According to LAK on r²SCAN geometries, an O atom (bonded to 1 In, 1 Ga and 2 Zn; 3.59 Å from the defect) at interstitial H (charge +1; as a hydroxyl; nearest metals Ga at 2.4 Å, Zn at 2.7 Å, Zn at 2.9 Å, Zn at 2.9 Å and Ga at 3.1 Å) in InGaZnO₄ (amorphous, low density, 5.24 g/cm³) (remark: such values missed their lab check; a learned potential made the glass; the sign means little, as η is near 1) has a nuclear quadrupole coupling constant C_Q of ¹⁷O of 3.31 MHz.